Calculations on antifluorite Mg<sub>2</sub>Ge (on the lattice of Mg2Si) with DFT (PBEsol) yield a mean NN distance of 2.739 Å and a mean distance between the germanium site and the 8 closest atoms of 2.739 Å.